First-principles data

Within r²SCAN+SOC, a substitutional Se impurity at the S site (next to 1 Ge) in Ag2GeS3 in Cmc21 (1 in 24) (remark: doubtful: it includes the strain energy of another functional's geometry) is found to have a ΔE_sub of 0.2 eV.